reaction Ru(acac)3(g) + 3/2 H2(g) → Ru(s) + 6 C2H4(g) + 3 CO2(g), acac: acetylacetonate / ωB97M(2) with measured sublimation enthalpies (remark: the same calculation in ωB97M-V missed its lab check) / heat of reaction at 298 K (ΔH): 2.34 eV
reaction 4/3 AlH3(N(CH3)3)(g) + MoBr4(g) → Mo(s) + 4/3 AlBr3(g) + 4/3 N(CH3)3(g) + 2 H2(g) / ωB97M(2) with measured sublimation enthalpies (remark: the same calculation in ωB97M-V missed its lab check) / heat of reaction at 298 K (ΔH): -3.85 eV
reaction 1/2 [IrCl3]2(g) + 1/2 SiH4(g) → Ir(s) + 1/2 SiHCl3(g) + 3/2 HCl(g) / ωB97M(2) with measured sublimation enthalpies (remark: the same calculation in ωB97M-V missed its lab check) / heat of reaction at 298 K (ΔH): -3.12 eV
reaction 2 Ir(C2H4)2Cp(g) + 9 AlH3(N(CH3)3)(g) → Ir2Al9(s) + 2 CpH(g) + 9 N(CH3)3(g) + 4 C2H4(g) + 25/2 H2(g) / ωB97M-V with measured sublimation enthalpies and rev-vdW-DF2's formation energy of the solid (remark: this method missed its lab check) / heat of reaction at 298 K (ΔH): -3.97 eV
the reaction Co(EtCp)2(g) + 3 AlH(CH3)2(g) → CoAl(s) + 2 Al(CH3)3(g) + 7/2 CH2CHCCH(g) + 7/2 H2(g) / ωB97M-V with measured sublimation enthalpies and rev-vdW-DF2's formation energy of the solid (remark: this method missed its lab check) / heat of reaction at 298 K (ΔH): 6.19 eV
the reaction Ti(N(CH3)2)3Cp(g) + 2 SiH3N(CH3)2(g) → TiSi2(s) + 5 CH3NCH2(g) + 5/2 C2H4(g) + 3 H2(g) / ωB97M-V with measured sublimation enthalpies and rev-vdW-DF2's formation energy of the solid (remark: this method missed its lab check) / heat of reaction at 298 K (ΔH): 5.61 eV
reaction 2 Ru(chd)(CO)3(g) + 3 SiH2I2(g) → Ru2Si3(s) + 2 chd(g) + 6 CO(g) + 3 H2(g) + 3 I2(g), chd: 1,3-cyclohexadiene / ωB97M(2) with measured sublimation enthalpies and rev-vdW-DF2's formation energy of the solid (remark: the same calculation in ωB97M-V missed its lab check) / heat of reaction at 298 K (ΔH): 5.44 eV
reaction Rh(CH2CHCH2)(CO)2(g) + AlI3(g) + 1/2 H2(g) → RhAl(s) + CH3CHCH2(g) + 2 CO(g) + 3/2 I2(g) / CCSD(T) with measured sublimation enthalpies and rev-vdW-DF2's formation energy of the solid / heat of reaction at 298 K (ΔH): 0.95 eV
reaction Rh(acac)(cod)(g) + 11/4 chd(g) → Rh(s) + 55/12 C6H6(g) + 2 CO(g) + 27/4 H2(g), acac: acetylacetonate, chd: 1,3-cyclohexadiene, cod: 1,5-cyclooctadiene / CCSD(T) with measured sublimation enthalpies / heat of reaction at 298 K (ΔH): 1.56 eV
reaction Co(iPr-amd)2(g) → Co(s) + HiPr-amd(g) + CH3CCH(g) + 2 CH3CN(g) + 1/2 C2H4(g) + 2 H2(g), HiPr-amd: N,N'-diisopropylacetamidine, iPr-amd: N,N'-diisopropylacetamidinate / ωB97M-V with measured sublimation enthalpies (remark: this method missed its lab check) / heat of reaction at 298 K (ΔH): 3.97 eV
the reaction RuCp2(g) + 2.024 Al(CH3)3(g) → RuAl(s) + 1.024 Al(CH3)2Cp(g) + 4/3 CpH(g) + 47/21 CH4(g) / CCSD(T) with measured sublimation enthalpies and rev-vdW-DF2's formation energy of the solid / heat of reaction at 298 K (ΔH): -1.46 eV
deposition of NbSi2(s) from NbBr5(g) and 13/4 SiH2Cl2(g), releasing 5/4 SiBr4(g) and 13/2 HCl(g) / ωB97M-V with measured sublimation enthalpies and rev-vdW-DF2's formation energy of the solid (remark: this method missed its lab check) / heat of reaction at 298 K (ΔH): 1.69 eV